DFT results

compound & symmetry & case & theory & remark & result \\
\hline
the reaction RhCl3* + SiCl3* → RhCl2* + SiCl4* on Si-terminated MnP-type RhSi(011) (axes b < a < c) & - & - & harmonic transition-state theory on r²SCAN+rVV10//rev-vdW-DF2 & the same calculation in rev-vdW-DF2 missed its lab check on barriers; further bonds break past the saddle & log10 of the forward rate constant in site⁻¹ s⁻¹ at 200 °C and unit coverages -0.2; log10 of the forward rate constant in site⁻¹ s⁻¹ at 300 °C and unit coverages 2.1; log10 of the forward rate constant in site⁻¹ s⁻¹ at 400 °C and unit coverages 3.8; 300 °C reverse rate constant per site at unit coverages, log10(k/s⁻¹) 6.7 \\
InGaZnO4 (R3m) with Ge on 11.1% of the Ga sites (1.4×10²¹ cm⁻³) & - & crystal with Ga and Zn in separate layers, periodic array of neutral dopants, at the undoped r2SCAN lattice, no spin-orbit coupling & TASK on r²SCAN geometries & not checked against measurements & Fermi-surface band velocity as a fraction of the undoped band's, corrected for folding by the dopant superlattice 1.01; spectral weight of the unfolded band at the Fermi surface 96 %; projection of the band onto Ge atoms at the Fermi surface 5.0 %; projected weight of the undoped band on the atom to be replaced, at the Fermi surface 2.1 % \\
pair of neutral Li and Te atoms in vacuum & - & lowest electronic state found, relative to the separate atoms & scalar-relativistic LDA & not checked against measurements & pair interaction energy at an interatomic distance of 0.1 Å 10375.4 eV; pair interaction energy at an interatomic distance of 0.125 Å 7167.2 eV; pair interaction energy at an interatomic distance of 0.15 Å 5236.7 eV; pair interaction energy at an interatomic distance of 0.2 Å 3115.7 eV; pair interaction energy at an interatomic distance of 0.25 Å 1987.0 eV; pair interaction energy at an interatomic distance of 0.3 Å 1317.5 eV \\
MgO & - & oxygen divacancy, charge 0 & r²SCAN & such values missed their lab check & initial-state O 1s core-level shift ΔE$_{B}$ with respect to the perfect crystal for the atom at 2.6 Å from the defect centre 0.03 eV; initial-state contribution to the O 1s XPS binding-energy shift from the pristine crystal, averaged over 4 atoms 3.3 Å from the defect centre 0.04 eV; initial-state contribution to the O 1s XPS binding-energy shift from the pristine crystal, averaged over 3 atoms 3.9 Å from the defect centre 0.02 eV \\
InGaZnO$_{4}$ & P2/m & complex formed by an Al-on-Ga substitution and a vacancy on the Zn sublattice, Ga and Zn ordered in rows, charge -1, spin 1/2, about C1 symmetry, nucleus: O with 3 In at 2.09 to 2.10 Å, 3.07 Å from the atom with the most spin & DD-PBE0 on HSE06 geometries & this charge is never the stable one & ¹⁷O isotropic hyperfine coupling constant -8.54 MHz; anisotropic ¹⁷O hyperfine coupling constant b (A∥ = a + 2b) -5.80 MHz; quadrupolar coupling constant χ of oxygen-17 3.51 MHz; atomic spin population (Voronoi partitioning) 0.032 electrons \\
OH-terminated amorphous Al$_{2}$O$_{3}$ (7.2 OH nm⁻²) & - & reaction [C2H3O2]* + Ru(EtCp)2 → EtCp* + [C2H3O2]Ru(EtCp)* (Ru(EtCp)2 = bis(ethylcyclopentadienyl)ruthenium) at a full inhibitor layer of acetic acid (bound by AcOH + OH* → C2H3O2* + H2O; 5.4 per nm²), 1.11 nm² cell, gas at 10 Pa & transition-state theory on ωB97M-V//r²SCAN+rVV10 & not checked against measurements; from a constrained structure, not a true saddle; one patch of a glass that a learned potential made; the reference layer relaxed to a lower form; the slab has a lower form; with estimated vibrations & log10 of the reactive sticking probability at 250 °C -49.1 \\
(111)-oriented SrTiO$_{3}$/BaTiO$_{3}$ perovskite superlattice & - & 1 and 1 cation planes in turn, stress-free, space group R3m, pseudocubic axes a ≤ b ≤ c & r²SCAN+rVV10 & this method missed its lab check; the cell is polar, so this may be a frozen ferroelectric's response; omits the quantum motion that keeps real SrTiO3 non-polar & soft-mode frequency along the a axis 111 cm⁻¹; soft-mode frequency along the b axis 111 cm⁻¹; soft TO mode frequency for E ∥ c 111 cm⁻¹; fractional soft-mode contribution to ε$_{ion}$ along a 0.18; soft-mode share of the b-axis lattice permittivity 0.18; fractional soft-mode contribution to ε$_{ion}$ along c 0.18 \\
Mo(110)-(2×1) with 0.5 ML of O in threefold hollow sites & - & Cl atom (in AlCl2; bonded to Al; Cl-Al 2.08 Å) of reacted AlCl3 (split into AlCl2 (on O) and Cl (on Mo)), coverage 0.89 per nm² & r²SCAN ΔSCF on r²SCAN+rVV10 geometries & not checked against measurements; other products may be lower & Cl 2p3/2 core-electron binding energy shift (ΔCEBE) relative to Cl bound to Al in an isolated AlCl$_{3}$ molecule once the adsorbate-free substrate's work function is added -2.18 eV; Cl 2p3/2 initial-state shift vs. Al-bound Cl in AlCl$_{3}$(g), adsorbate-free surface work function added -0.56 eV; final-state relaxation contribution to the Cl 2p3/2 chemical shift from chlorine bonded to aluminum in the free AlCl$_{3}$ molecule, vacuum-referenced by adding the adsorbate-free surface's work function -1.62 eV \\
bare β-Ga2O3(010) & - & ligand transfer O* + SiF4 → O-SiF3* + F*, which hands F to a top Ga atom (originally bonded to 3 O), 1.37 nm² cell & r²SCAN+rVV10 & the saddle covers only a later part of the step; the surface is metastable, as it has a lower form & difference in zero-point energy between the transition state and the adsorbed state (TS minus adsorbed) -0.01 eV; ZPE correction to the transition-state energy (vs. separated reactants) 0.03 eV \\
gas-phase ion-pair formation e⁻ + GeMeCl → GeCl⁺ + CH3⁻ + e⁻ & - & - & r²SCAN-D4//ωB97X-D3(BJ) & not checked against measurements & thermochemical onset at 0 K 10.13 eV \\
a bilayer of H-WSTe (S-W-Te from the bottom) on MoSe2 in AbA CbC stacking & - & sites lettered from the bottom, anions in capitals, strained to a common lattice & optB86b-vdW & not checked against measurements & electrostatic potential jump from the vacuum below to the vacuum above 1351.1 mV; frequency of the shearing vibration between rigid layers 14.0 cm⁻¹; layer-breathing mode (LBM) frequency for rigid layers 25.6 cm⁻¹ \\
Cl substituting for Al at the Σ3 (112)[1-10] symmetric tilt grain boundary in CsCl-type NiAl & - & 1.24 solute atoms per nm² & r²SCAN & - & d$_{min}$(Cl-Ni) 2.32 angstrom; d$_{min}$(Cl-Al) 2.52 angstrom; Q$_{Bader}$ of solute Cl -0.83 e; segregation-induced normal expansion of the grain boundary, relative to the undecorated boundary 0.03 angstrom \\
an isolated pair of neutral Ar and Sc atoms & - & lowest electronic state found, relative to the separate atoms & scalar-relativistic Hartree-Fock & not checked against measurements & pair interaction energy at an interatomic distance of 3 Å 0.412 eV; pair interaction energy at an interatomic distance of 3.25 Å 0.281 eV; pair interaction energy at an interatomic distance of 3.5 Å 0.188 eV \\
bare Ru(0001) slab & - & reaction IiPr → C9H15N2* + H* (by C-H scission; IiPr = 1,3-diisopropylimidazol-2-ylidene), 1.01 nm² cell & r²SCAN+rVV10 & crowded by its periodic images & Bader charge on the reacting Ru atom in the transition state 0.08 e; Bader charge on the reacting C atom in the transition state -0.17 e; Bader charge on the reacting H atom in the transition state -0.04 e \\
amorphous SiO$_{2}$ surface with a coverage of 4.1 OH/nm² & - & etch step (*O)SiF3 + SF4(g) → *OSF3 + SiF4(g) (SF4 breaking the last Si-O back bond; once the site has reacted with 2 HF), at the Si that starts bonded to F at 1.56, F at 1.57, F at 1.57 and O at 1.60 Å, whose 1.60 Å bond breaks, 1.45 nm² cell & rev-vdW-DF2//r²SCAN+rVV10 & r2SCAN+rVV10 missed its lab check on barriers; a better way to the gas may need less; one patch of a glass that a learned potential made; one site of one small amorphous model; the surface is metastable, as it has a lower form & overall activation energy (maximum energy rise from any state to any later state, desorption included) 0.66 eV \\
C & Fd-3m & Au migration by the interstitial mechanism, path: the lowest for long-range travel, charge +1 & GGA-PBEsol & the same calculation in r2SCAN missed its lab check & volume of migration, defined as +∂E$_{m}$/∂p 0.7 Å^3; lowest slope of migration energy vs. tensile biaxial strain in the (001) plane among hop orientations -145 meV/%; maximum ∂E$_{m}$/∂ε$_{biax}$ over orientations, (001) plane, tensile strain positive 151 meV/%; min. dE_m/dε over orientations (uniaxial stress ∥ [110], tensile ε > 0) -151 meV/%; highest change in migration barrier per unit tensile strain over all orientations, uniaxial stress along [110] 300 meV/% \\
2H-WSe2 & P63/mmc & K on W's site & DD-RSH-CAM & - & d$_{min}$(K–Se), q = 0 2.72 angstrom; off-center distance of the K dopant, charge state 0 0.31 angstrom; d$_{min}$(K–Se), q = -1 2.76 angstrom; off-center distance of the K dopant, charge state -1 0.09 angstrom; d$_{min}$(K–Se), q = -2 2.77 angstrom; off-center distance of the K dopant, charge state -2 0.04 angstrom \\
reaction NH3* + Cl* → NH2* + HCl* on Si-terminated ZrSi2(021) (axes c < a < b) & - & - & rev-vdW-DF2 & this method missed its lab check & E$_{TS}$ − E$_{IS}$, with the reactants adsorbed separately as the initial state 1.26 eV \\
clean Ge(001)-2×1 & - & reaction AsH3(g) → AsH2* + H* (dissociative adsorption) at the two atoms of one dimer (bare Ge and bare Ge), 2.56 nm² cell & r²SCAN+rVV10 & - & d(As–Ge) at the TS (bond formed) 2.48 angstrom; d(H–Ge) at the TS (bond formed) 2.01 angstrom; transition-state interatomic distance of the As–H bond broken in the reaction 1.70 angstrom; lower bound on the TS imaginary frequency 844 cm⁻¹ \\
ScCuGe & P$\bar{6}$2m & r2SCAN structure & HSE06 + Boltzmann transport with a constant mean free path & the same calculation in r2SCAN missed its lab check; the mean Hall coefficient's sign depends on the scattering that is assumed; so anisotropic that a polycrystal's value can lie far from the mean & ordinary R$_{H}$ at 295 K (H ∥ a, low-field limit, negative if electron-like) -24.8 ×10⁻¹⁰ m³/C; ordinary part of the weak-field Hall coefficient at 295 K for H//c (R$_{H}$ < 0 if electron-like) 41.8 ×10⁻¹⁰ m³/C; directionally averaged low-field Hall coefficient R$_{0}$ at T = 295 K -2.57 ×10⁻¹⁰ m³/C \\
reaction Al(C$_{2}$H$_{5}$)$_{2}$* + IrCl(CO)$_{3}$* → Al(C$_{2}$H$_{5}$)$_{2}$Cl* + Ir(CO)$_{3}$* on the Al/Ir-terminated IrAl(110) surface & - & - & RPBE//rev-vdW-DF2 & only an estimate, as no saddle converged; the top lies below the separated reactants or products & E$_{TS}$ − E$_{IS}$, with the reactants adsorbed separately as the initial state -0.16 eV \\
an adlayer of N(CH3)2 on Ru/Si-terminated CsCl-type RuSi(110) & - & 0.97 nm² cell & optB88-vdW//rev-vdW-DF2 & not checked against measurements; the surface itself rearranges & average formation energy ΔE$_{form}$ per adsorbed species at 6.2 adsorbates/nm², with gaseous CH$_{4}$, NH$_{3}$ and H$_{2}$ as references 1.96 eV \\
tetragonal polymorph of Hf$_{0.5}$Zr$_{0.5}$O$_{2}$ (P42/nmc) & - & clamped to the polar phase's (101) plane at -3% biaxial strain, in its own lowest orientation, one quasi-random Hf16Zr16O64 cell & r²SCAN+rVV10 & - & mean Bader charge on Hf atoms 2.73 e; mean Bader charge on Zr atoms 2.69 e; mean Bader charge on O atoms -1.36 e \\
S_Si at the (110) twin boundary of MnP-type NiSi & - & one solute atom per 0.68 nm² & r²SCAN & not checked against measurements; the fracture surfaces are metastable & change in ideal work of separation per segregant atom, Rice-Wang thermodynamic model, segregant remaining at its as-fractured site (negative if embrittling) -1.12 eV; W$_{sep}$(segregated) − W$_{sep}$(clean), as-cleaved solute position -0.26 J m⁻²; free-surface segregation energy ΔE$_{seg}$^FS in NiSi, relative to the solute on a substitutional bulk site, with the solute where cleavage leaves it (negative = segregation favored) -1.42 eV \\